optB88-vdW predicts that orthorhombic tellurium(VI) oxide (TeO3) (space group Pnnm) has a calculated direct band gap of 0.655 eV.
TPSSh gives orthorhombic Fr2CdTe2 (space group Ibam) a calculated direct band gap of 2.494 eV.
evGW0@r²SCAN predicts that rhombohedral ScIn3GaN5 (space group R3m) has a calculated direct band gap of 1.075 eV.
hybrid DFT (HSE06) gives tetragonal BaCu2O2 (space group I4_1/amd) a calculated direct band gap of 2.610 eV.